DFT results

GGA-PBE predicts that AgTi (Pm3̄m, No. 221) (keeping the LuAg lattice) (remark: without LO-TO splitting) has a top zone-centre optical mode of 96 cm⁻¹.

PET-OMAD-S (machine-learned potential) predicts that monoclinic gallium(III) oxide (uniaxial [010] strain of +1%) has an E_strain of 0.840 meV atom⁻¹ and a uniaxial stress (tension positive) of 2.518 GPa.

DFT-LDA gives Al₂NP (P6̄m2, No. 187) (remark: without LO-TO splitting) a top zone-centre optical mode of 759 cm⁻¹.

GLLB-SC gives Ge₄SSeTe₂ (Pm, No. 6) (sheared by +3.38% between the [100] and [010] axes) a hole effective mass (harmonic mean over directions) of 0.206 m0.